DFT results

C16H16O5S (space group No. 2) by r2SCAN+rVV10 -> carbon 2p occupation number per atom 2.8, barycentre of the filled part of the C 2p band referenced to the valence band edge E_v -4.72 eV, hydrogen 1s occupation number per atom 0.7, barycentre of the filled part of the H 1s band referenced to the valence band edge E_v -5.42 eV, oxygen 2p occupation number per atom 4.6, barycentre of the filled part of the O 2p band referenced to the valence band edge E_v -3.96 eV